When an O atom (bonded to 2 Ga and 1 Zn; 3.92 Å from the defect) at interstitial H (charge -1; as H on metal; nearest metals Zn at 1.7 Å, Zn at 1.8 Å, Zn at 3.5 Å, Ga at 3.6 Å and In at 3.7 Å) in low-density a-InGaZnO4 (ρ = 5.24 g/cm³) is calculated with LAK on r2SCAN geometries (remark: such values missed their lab check; a learned potential made the glass; usually not the lowest form at this charge; includes a lasting rearrangement of the glass), the quadrupole coupling C_Q of ¹⁷O is 3.74 MHz.